First-principles data

Within HSE06 ΔSCF on r2SCAN geometries, a zirconium substitutional on aluminum adjacent to a germanium substitutional on aluminum in alpha-Al<sub>2</sub>O<sub>3</sub> (charge -2, atom: Al with 3 O at 1.79 Å, 2.5 Å from the defect) (remark: such values missed their lab check, which had only other elements) is found to have an Al 2p core-level binding energy shift from the defect-free crystal of -1.19 eV. Within PBEsol ΔSCF on r2SCAN geometries, a hafnium substitutional on yttrium adjacent to an aluminum substitutional on yttrium in cubic Y<sub>2</sub>O<sub>3</sub> in Ia-3 (charge +1, on the Y site with 6 O at 2.25 to 2.33 Å and the Y site with 6 O at 2.28 Å, atom: Al with 4 O at 1.81 to 1.91 Å, part of the defect) (remark: such values missed their lab check, which had only other elements) is found to have an Al 2p XPS chemical shift vs. Al on the Y site (q = 0) of 0.39 eV. An Al atom (bonded to 3 O at 1.72 to 1.87 Å and 1 N at 1.82 Å; bonded to the added N; 2.0 Å into the amorphous Al2O3 from the interface) at an O vacancy with added N (charge -1; 1.8 Å into the amorphous Al2O3 from the interface) in a stack of a-Al<sub>2</sub>O<sub>3</sub>/a-InGaZnO<sub>4</sub> stack was studied in PBEsol ΔSCF on HSE06 geometries (remark: atoms' shifts narrowly missed their lab check; one small model of the interface; the frozen core made Al's shifts 12% off in test molecules), where its Al 2p core-level shift with respect to the mean binding energy in the interior of a-Al<sub>2</sub>O<sub>3</sub> without the defect equals -1.11 eV, its initial-state term of the Al 2p XPS chemical shift, measured from the mean peak position within the amorphous Al<sub>2</sub>O<sub>3</sub> layer of the model without the defect equals -0.95 eV and its screening contribution to the Al 2p binding-energy shift with respect to the average inside the a-Al<sub>2</sub>O<sub>3</sub> without the defect equals -0.16 eV. An Al atom (bonded to 4 O at 1.71 to 1.84 Å; 2.7 Å from the defect's centre; 0.2 Å into the amorphous In3GaZn2O8 from the interface) at an O vacancy (charge +2; 1.2 Å into the amorphous Al2O3 from the interface) in a stack of amorphous Al2O3 on amorphous In3GaZn2O8 was studied in PBEsol ΔSCF on HSE06 geometries (remark: atoms' shifts narrowly missed their lab check; one small model of the interface; includes a wider rearrangement of the stack; the frozen core made Al's shifts 12% off in test molecules), where its ΔE<sub>B</sub>(Al 2p) relative to the same atom in the defect-free system equals 0.43 eV, its ΔE<sub>B</sub>^initial(Al 2p) vs. the same atom without the defect equals 0.50 eV and its core-hole screening contribution to the Al 2p shift with respect to the same atom in the absence of the defect equals -0.07 eV. Within PBEsol ΔSCF on HSE06 geometries, an Al atom (bonded to 4 O at 1.75 to 1.79 Å; 1.9 Å from the defect's centre; 3.3 Å into the amorphous Al2O3 from the interface) at an O vacancy (charge 0; 1.7 Å into the amorphous Al2O3 from the interface) in a stack of Al<sub>2</sub>O<sub>3</sub> film on a cation-terminated (001) In<sub>0.5</sub>Ga<sub>0.5</sub>As substrate (remark: atoms' shifts narrowly missed their lab check; one small model of the interface; the alloy is an ordered stand-in; includes a wider rearrangement of the stack; its carriers may lie in a trap of the stack's own; the frozen core made Al's shifts 12% off in test molecules) is found to have an Al 2p core-level shift with respect to the mean binding energy in the interior of a-Al<sub>2</sub>O<sub>3</sub> without the defect of 0.50 eV, an initial-state term of the Al 2p XPS chemical shift, measured from the mean peak position within the amorphous Al<sub>2</sub>O<sub>3</sub> layer of the model without the defect of 0.54 eV and a screening contribution to the Al 2p binding-energy shift with respect to the average inside the a-Al<sub>2</sub>O<sub>3</sub> without the defect of -0.04 eV. Within HSE06 ΔSCF on r2SCAN geometries, interstitial hydrogen adjacent to an aluminum substitutional on titanium in rutile (TiO<sub>2</sub>) (charge 0, atom: Al with 6 O at 1.87 to 1.96 Å, part of the defect) (remark: such values missed their lab check, which had only other elements) is found to have an Al 2p XPS chemical shift vs. Al on the Ti site (q = -1) of 0.08 eV. Within HSE06 ΔSCF, an Al atom (bonded to 4 O at 1.74 to 1.83 Å; 2.9 Å from the defect's centre; 1.7 Å into the amorphous Al2O3 from the interface) at an O vacancy (charge +2; 0.9 Å into the amorphous Al2O3 from the interface) in a stack of a-ZrO<sub>2</sub>/a-Al<sub>2</sub>O<sub>3</sub> stack (remark: atoms' shifts narrowly missed their lab check; one small model of the interface; includes a wider rearrangement of the stack; atoms move off their sites; the frozen core made Al's shifts 12% off in test molecules) is found to have an Al 2p core-level shift with respect to the mean binding energy in the interior of a-Al<sub>2</sub>O<sub>3</sub> without the defect of 0.61 eV. Within PBEsol ΔSCF on HSE06 geometries, an Al atom (bonded to 2 H at 1.75 to 1.87 Å and 4 O at 1.84 to 1.91 Å; bonded to the added H; 0.3 Å into the amorphous Al2O3 from the interface) at an O vacancy with added 2 H (charge 0; 1.3 Å into the amorphous Al2O3 from the interface) in a stack of a-Al<sub>2</sub>O<sub>3</sub>/a-SiO<sub>2</sub> stack (remark: atoms' shifts narrowly missed their lab check; one small model of the interface; the frozen core made Al's shifts 12% off in test molecules) is found to have a ΔE<sub>B</sub>(Al 2p) relative to the same atom in the defect-free system of -0.04 eV, a ΔE<sub>B</sub>^initial(Al 2p) vs. the same atom without the defect of 0.22 eV and a core-hole screening contribution to the Al 2p shift with respect to the same atom in the absence of the defect of -0.26 eV. A fluorine substitutional on oxygen adjacent to an aluminum substitutional on germanium in alpha-quartz GeO<sub>2</sub> (charge 0, atom: Al with 3 O at 1.70 to 1.72 Å and 1 F at 1.87 Å, part of the defect) was studied in HSE06 ΔSCF on r2SCAN geometries (remark: such values missed their lab check, which had only other elements), where its Al 2p XPS chemical shift vs. Al on the Ge site (q = -1) equals 1.70 eV. An Al atom (bonded to 4 O at 1.73 to 1.78 Å; 2.2 Å from the defect's centre; 2.9 Å into the amorphous Al2O3 from the interface) at an O vacancy (charge +2; 1.0 Å into the amorphous Al2O3 from the interface) in a stack of a-Al<sub>2</sub>O<sub>3</sub> on (-201)-oriented β-Ga<sub>2</sub>O<sub>3</sub> was studied in PBEsol ΔSCF on HSE06 geometries (remark: atoms' shifts narrowly missed their lab check; one small model of the interface; the glass has partly ordered; the frozen core made Al's shifts 12% off in test molecules), where its Al 2p core-level shift with respect to the mean binding energy in the interior of a-Al<sub>2</sub>O<sub>3</sub> without the defect equals 0.72 eV, its initial-state term of the Al 2p XPS chemical shift, measured from the mean peak position within the amorphous Al<sub>2</sub>O<sub>3</sub> layer of the model without the defect equals 0.69 eV and its screening contribution to the Al 2p binding-energy shift with respect to the average inside the a-Al<sub>2</sub>O<sub>3</sub> without the defect equals 0.03 eV. An Al atom (bonded to 6 O at 1.81 to 2.08 Å; 2.0 Å from the defect's centre; 3.4 Å into the amorphous Al2O3 from the interface) at an O dangling bond (backed by one Al) (charge -1; 1.7 Å into the amorphous Al2O3 from the interface) in a stack of a-Al<sub>2</sub>O<sub>3</sub>/1L-WSe<sub>2</sub> heterostructure was studied in r2SCAN ΔSCF on HSE06+D3(BJ) geometries (remark: atoms' shifts narrowly missed their lab check; one small model of the interface; includes a wider rearrangement of the stack; a bond of the stack has broken; the defect has rebonded away from its first site; the frozen core made Al's shifts 12% off in test molecules), where its Al 2p core-level shift with respect to the mean binding energy in the interior of a-Al<sub>2</sub>O<sub>3</sub> without the defect equals -0.74 eV. An Al atom (bonded to 3 O at 1.79 to 1.91 Å and 2 Mo at 2.66 to 2.97 Å; 2.3 Å into the amorphous Al2O3 from the electrode's outer plane) in a stack of amorphous Al2O3 between Mo(110) electrodes was studied in LAK ΔSCF on r2SCAN geometries (remark: atoms' shifts narrowly missed their lab check; one small model of the interface; the stack has a lower, rebuilt form; the shift's zero is unsure by a few tenths of an eV; the frozen core made Al's shifts 12% off in test molecules), where its Al 2p peak shift toward higher binding energy from the average position in a-Al<sub>2</sub>O<sub>3</sub> at 3 to 5.5 Å from the metal surface equals -1.74 eV. Within HSE06 ΔSCF on r2SCAN geometries, a substitutional aluminum impurity adjacent to a substitutional aluminum impurity in C in Fd-3m (charge 0, atom: Al with 6 C at 1.84 to 2.33 Å and 1 Al at 2.21 Å, part of the defect) (remark: such values missed their lab check, which had only other elements; one k-point can split like atoms by about 0.3 eV) is found to have an Al 2p XPS chemical shift vs. Al on the C site (q = -1) of 2.24 eV. An Al atom (bonded to 3 O at 1.79 to 1.81 Å and 1 Al at 2.46 Å; 1.6 Å from the defect's centre; 6.9 Å into the amorphous Al2O3 from the other interface) at an O vacancy (charge 0; 6.7 Å into the amorphous Al2O3 from the interface) in a stack of Si(001) with an overlayer of Al<sub>2</sub>O<sub>3</sub> was studied in PBEsol ΔSCF on HSE06 geometries (remark: atoms' shifts narrowly missed their lab check; one small model of the interface; includes a wider rearrangement of the stack; the frozen core made Al's shifts 12% off in test molecules), where its ΔE<sub>B</sub>(Al 2p) relative to the same atom in the defect-free system equals -0.81 eV, its ΔE<sub>B</sub>^initial(Al 2p) vs. the same atom without the defect equals -0.31 eV and its core-hole screening contribution to the Al 2p shift with respect to the same atom in the absence of the defect equals -0.50 eV. Within HSE06 ΔSCF, an Al atom (bonded to 1 H at 1.64 Å and 3 O at 1.74 to 1.78 Å; bonded to the added H; 0.2 Å into the amorphous Al2O3 from the interface) at an O vacancy with added H (charge -1; 0.3 Å into the amorphous HfO2 from the interface) in a stack of a-HfO<sub>2</sub>/a-Al<sub>2</sub>O<sub>3</sub> stack (remark: atoms' shifts narrowly missed their lab check; one small model of the interface; includes a wider rearrangement of the stack; the frozen core made Al's shifts 12% off in test molecules) is found to have an Al 2p core-level shift with respect to the mean binding energy in the interior of a-Al<sub>2</sub>O<sub>3</sub> without the defect of -0.38 eV. A sulfur substitutional on nitrogen adjacent to a lithium substitutional on aluminum in wurtzite AlN in P6<sub>3</sub>mc (charge -1, atom: Al with 3 N at 1.86 to 1.87 Å and 1 S at 2.18 Å, 2.2 Å from the defect) was studied in r2SCAN ΔSCF (remark: such values missed their lab check, which had only other elements), where its Al 2p core-level binding energy shift from the defect-free crystal equals -0.33 eV, its initial-state contribution to the Al 2p core-level shift relative to the perfect crystal equals -0.22 eV and its final-state contribution to the Al 2p core-level shift relative to the perfect crystal equals -0.11 eV. Within r2SCAN ΔSCF, an oxygen-site vacancy adjacent to a calcium substitutional on lanthanum in rhombohedral LaAlO<sub>3</sub> in R-3c (charge +1, atom: Al with 5 O at 1.77 to 1.87 Å, 2.1 Å from the defect) (remark: such values missed their lab check, which had only other elements) is found to have an Al 2p core-level binding energy shift from the defect-free crystal of 0.16 eV, an initial-state contribution to the Al 2p core-level shift relative to the perfect crystal of 0.17 eV and a final-state contribution to the Al 2p core-level shift relative to the perfect crystal of -0.01 eV. A sulfur substitutional on oxygen adjacent to an aluminum substitutional on hafnium in monoclinic HfO<sub>2</sub> (charge +3, on the O site with 3 Hf at 2.04 to 2.14 Å, atom: Al with 5 O at 1.83 to 2.00 Å, 1 S at 2.30 Å and 2 Hf at 2.76 to 2.83 Å, part of the defect) was studied in r2SCAN ΔSCF (remark: such values missed their lab check, which had only other elements), where its Al 2p XPS chemical shift vs. Al on the Hf site (q = -1) equals 0.18 eV, its initial-state Al 2p binding-energy shift with respect to the Al_Hf defect with charge -1 equals 0.33 eV and its final-state component of the Al 2p CLS (vs. Al_Hf with q = -1) equals -0.15 eV. Within r2SCAN ΔSCF, Al on La's site next to Si on La's site in hexagonal La2O3 in P-3m1 (charge -1, atom: Al with 4 O at 1.76 to 1.81 Å, part of the defect) (remark: such values missed their lab check, which had only other elements) is found to have an Al 2p XPS chemical shift vs. Al on the La site (q = 0) of -0.29 eV, an initial-state Al 2p binding-energy shift with respect to the Al_La defect with charge 0 of -0.28 eV and a final-state component of the Al 2p CLS (vs. Al_La with q = 0) of -0.01 eV. An Al atom (bonded to 1 F at 1.90 Å and 8 Ti at 2.65 to 3.16 Å; bonded to the added F; 4.1 Å into the electrode from the electrode's outer plane) at interstitial F (4.1 Å into the electrode from the electrode's outer plane) in a stack of monoclinic HfO<sub>2</sub>(001) sandwiched between Ti<sub>3</sub>AlC(001) electrodes was studied in r2SCAN ΔSCF (remark: atoms' shifts narrowly missed their lab check; one small model of the interface; the stack's own moments are left out; the frozen core made Al's shifts 12% off in test molecules), where its ΔE<sub>B</sub>(Al 2p) relative to the same atom in the defect-free system equals 0.82 eV. A gallium substitutional on hafnium adjacent to an aluminum substitutional on hafnium in ordered Hf<sub>0.5</sub>Zr<sub>0.5</sub>O<sub>2</sub> in Pc (polar orthorhombic phase, Hf and Zr in alternate (001) planes, charge -2, atom: Al with 6 O at 1.86 to 2.16 Å, part of the defect) was studied in HSE06 ΔSCF on r2SCAN geometries (remark: such values missed their lab check, which had only other elements), where its Al 2p XPS chemical shift vs. Al on the Hf site (q = -1) equals -0.55 eV. Within HSE06 ΔSCF, an Al atom (bonded to 4 O at 1.79 to 1.96 Å and 1 S at 2.29 Å; bonded to the added S; 2.2 Å into the amorphous Al2O3 from the interface) at an O vacancy with added S (charge 0; 0.1 Å into the amorphous Al2O3 from the interface) in a stack of a-Al<sub>2</sub>O<sub>3</sub>/a-InGaZn<sub>4</sub>O<sub>7</sub> stack (remark: atoms' shifts narrowly missed their lab check; one small model of the interface; includes a wider rearrangement of the stack; the frozen core made Al's shifts 12% off in test molecules) is found to have an Al 2p core-level shift with respect to the mean binding energy in the interior of a-Al<sub>2</sub>O<sub>3</sub> without the defect of -0.34 eV. Within PBEsol ΔSCF on r2SCAN geometries, a boron substitutional on silicon adjacent to an aluminum substitutional on silicon in 4H-SiC (4H polytype, charge 0, on the Si site with 4 C at 1.88 to 1.89 Å and the Si site with 4 C at 1.89 to 1.90 Å, atom: Al with 4 C at 1.97 to 2.05 Å, part of the defect) (remark: such values missed their lab check, which had only other elements) is found to have an Al 2p XPS chemical shift vs. Al on the Si site (q = -1) of 0.60 eV.